Simulation summary

GeIn₂Te₄, As replacing Te (3-fold site) in a sheet, 1 in 16 by WC → work function 5.16 eV
hexagonal Na₃Sb(0001) in No. 194, 14.2 Å film by revPBE → electron affinity 2.04 eV [expt.: Na3Sb (P63/mmc): electron affinity 2.1 eV]
Ni in Fm-3m, (111) surface, 4.0 Å film by DFT (PBE) → work function 4.94 eV [expt.: work function 5.35 eV (fcc, single crystal, (111) face, photoemission)]
MnP-type PdSi in Pnma by PET-MAD-S 1.6 (machine-learned potential) → formation energy -0.51 eV/atom [expt.: formation enthalpy -54 kJ/mol]
Co₃Cu₂(001) in No. 71, 18.2 Å film by DFT-LDA → work function 4.60 eV
ScAlN2 in R-3m, (10-10) surface, 5.3 Å film by DFT (PBE) → electron affinity 3.89 eV
beta-NaS(112̄0), 4.5 Å film by DFT (PBE) → electron affinity 1.66 eV
Au₄Al₅Ga₃ in No. 215 by DFT (PBE) → formation energy -0.35 eV/atom
InPbTe₂ in No. 166 by DFT (PBE) (remark: doubtful) → density of states within about 0.4 eV of the Fermi level 0.450 states/eV per atom
Cd₄Te₃Se in No. 215 by BLYP (remark: doubtful: it includes the strain energy of another functional's geometry) → energy of mixing from CdTe and CdSe in the F-43m structure 10.46 meV/atom
PtS₂ in No. 164, Cl replacing S, under -0.8% of biaxial strain in the (0001) plane, 1 in 18 by hybrid DFT (HSE06) (remark: doubtful) → net spin moment of the cell 0.000 μB, largest spin moment on one atom 0.000 μB
Rb₃Ag₂AuC₆N₆ in No. 2 by revPBE → formation energy -0.14 eV/atom
WMoSSe₃ in No. 8, 2D slab, 1 layer by PBE+D3(BJ) (remark: doubtful) → electron affinity 3.61 eV
MgHf₂O₅ in No. 63 by SevenNet-0 (machine-learned potential) → volume 13.5 Å³/atom
LiPF₆ in No. 148, Ge replacing P, under +3% of biaxial strain in the (0001) plane (on the ordered crystal's own axes), 1 in 4 by DFT (PBE) → net spin moment of the cell 0.998 μB, largest spin moment on one atom 0.105 μB
PbO, 2D slab by PBE+D3(BJ) → calculated widest gap near the Fermi level 2.733 eV, calculated gap between filled and empty levels 2.733 eV
LaCoSi, (100) film, about 8 Å thick (on the ordered crystal's own axes), with As for the outermost Si by DFT (PBEsol) → mean distance to the nearest neighbour 2.447 Å, height between the outermost atoms 6.287 Å, distance from a replaced site to the nearest atom of the rest of the film 2.329 Å
TaNbRu₂(110) in No. 123, 6.4 Å film by PET-MAD-S 1.6 (machine-learned potential) → surface energy 2.68 J/m2
ZnHgSTe(112̄0) in No. 160, 4.3 Å film by DFT (PBE) → ionization potential 5.55 eV
Ga4TeSeS2 in P3m1, neutral Ga-on-Te antisite, 32-atom cell, from the pure elements by PBE+D3(BJ) → formation energy 1.65 eV
tiemannite (HgSe), (110) face, 13.1 Å film by hybrid DFT (HSE06) → electron affinity 4.82 eV
K2PtCl6-type Rb₂TiCl₆, Ga replacing Ti, 1 in 4 by DFT (PBE) (remark: doubtful) → net spin moment of the cell 0.500 μB, largest spin moment on one atom 0.046 μB
InGa₂P₃(010) in No. 44, 11.8 Å film by DFT (PBE) → electron affinity 4.30 eV
Ni₃In₂Sb₂(001) in No. 12, 5.0 Å film by DFT (r2SCAN) → surface energy 0.55 J/m2